{"compound": "self-trapped holes (a peroxide at charge +2) in amorphous Ga-Zn oxide (Ga:Zn = 2:1)", "system": "on atoms within a few Å of an O site at the top of the valence band, originally bonded to Zn at 1.86 Å, Zn at 1.87 Å, Zn at 1.90 Å", "method": "r2SCAN meta-GGA", "remark": "a learned potential made the glass; not checked against measurements, and a related check on crystals missed; one site in one model; the holes would rather be in the valence band", "trap depth Ec − Et (+2/0) [eV]": 2.13, "trap level Et − Ev (+2/0) [eV]": -0.50}
{"compound": "gas-phase reaction NbOBr3 → NbOBr2 + Br", "method": "a collision-limit estimate on r2SCAN-D4//PBE0-D3(BJ)", "remark": "not checked against measurements", "log10 of the upper-bound first-order rate constant (s⁻¹) in the high-pressure limit at 200 °C": -24.7, "log10 of the upper-bound first-order rate constant (s⁻¹) in the high-pressure limit at 300 °C": -17.4, "log10 of the upper-bound first-order rate constant (s⁻¹) in the high-pressure limit at 400 °C": -12.2}
{"compound": "electron ionization of gaseous CoH(CO)₂ with neutral loss of CoH(CO) to leave CO⁺ and 2 free electrons", "method": "B2GP-PLYP-D3(BJ)//ωB97X-D3(BJ)", "remark": "not checked against measurements", "thermochemical threshold Eth(0 K) [eV]": 14.90}
{"compound": "electron-induced ion-pair dissociation of gaseous FeH(CO) into CO⁺ and FeH⁻", "method": "ωB97M-V//ωB97X-D3(BJ)", "remark": "not checked against measurements", "thermochemical threshold Eth(0 K) [eV]": 14.64}
{"compound": "gas-phase dissociation SnMe2F2⁺ → SnMe2F + F⁺", "method": "ωB97M-V//ωB97X-D3(BJ)", "remark": "not checked against measurements", "dissociation energy D_0 [eV]": 12.47}
{"compound": "Ga dangling bond back-bonded to three N atoms near the interface of SiO₂ on the polar faces of Al₀.₂₅Ga₀.₇₅N", "system": "0.6 Å into the Al0.25Ga0.75N from interface 1, the metal face, (0001), of Al0.25Ga0.75N against SiO2, total charge 0, reaction: Ga• + H2O → Ga-OH + H", "method": "HSE06 hybrid DFT", "remark": "one path at one site in one model; the released atom ends up bonded, not free; an end point may not be fully relaxed; may include a change elsewhere in the stack; the end is hardly a minimum; the reactants have a lower arrangement; the products have a lower arrangement; not checked against measurements", "reaction energy, ΔE [eV]": 1.80}
{"compound": "4H-silicon carbide", "system": "hydrogen–phosphorus defect pair (Hᵢ–P_{Si}), 4H polytype, charge 0, on the Si site with 4 C at 1.89 to 1.90 Å, atom: C with 1 P at 1.84 Å and 3 Si at 1.89 to 1.92 Å, 1.8 Å from the defect", "method": "r2SCAN ΔSCF", "remark": "such values missed their lab check", "C 1s core-level shift relative to the same site in the perfect crystal [eV]": 0.53, "C 1s core-level shift with respect to the site-averaged pristine bulk value [eV]": 0.50, "initial-state contribution to the C 1s core-level shift relative to the same site in the perfect crystal [eV]": 0.63, "core-hole screening component of the carbon 1s XPS chemical shift vs. the same crystallographic site in the defect-free crystal [eV]": -0.10}
{"compound": "amorphous SiO₂ surface model (OH coverage = 4.1 nm⁻²)", "system": "band of the Si-O stretch of OH bonded to Si (mixed with the motion of the slab's own bonds; bend of OH bonded to Si; one mode per cell) at the reacting site after the step O-H* + O-SiCl3* → (O)2SiCl2* + HCl (earlier: SiCl4 binds at O-H and loses Cl as HCl), cell area 1.5 nm²", "method": "rev-vdW-DF2", "remark": "not checked against measurements; one small patch, and a learned potential made the glass; the product may have lower forms", "integrated IR absorption intensity per cell, polarised along the surface normal [km/mol]": 12}